According to r²SCAN, Zn substituting for Al (site 2 of 4) in GaAl2P3 [P1] (1 in 8) has a theoretical widest gap near the Fermi level of 1.859 eV and a theoretical gap between filled and empty levels of 0.000 eV.